Calculated properties

Al2O3 on GaAs(001) (As-term.), As atom (bonded to 1 As at 2.48 Å, 2 Ga at 2.49 to 2.57 Å and 1 Al at 2.72 Å; 2.5 Å from the defect's centre; 0.9 Å into the GaAs from the interface) at an As dangling bond (backed by two Ga and one Al) (charge +1; 1.0 Å into the GaAs from the interface) in a stack by r2SCAN ΔSCF on HSE06 geometries (remark: atoms' shifts narrowly missed their lab check; one small model of the interface) => As 3d core-level shift relative to the mean binding energy inside defect-free GaAs 0.54 eV
Al2O3 on As-terminated In0.5Ga0.5As(001), As atom (bonded to 1 H at 1.51 Å, 1 Al at 2.45 Å, 1 Ga at 2.53 Å and 1 In at 2.66 Å; bonded to the added H; 1.4 Å into the In0.5Ga0.5As from the interface) at a regular As-As bond with added 2 H (charge +2; 1.1 Å into the In0.5Ga0.5As from the interface) in a stack by HSE06 ΔSCF (remark: atoms' shifts narrowly missed their lab check; one small model of the interface; the alloy is an ordered stand-in; atoms move off their sites) => EB(As 3d, with defect) − EB(As 3d, same atom without defect) 0.81 eV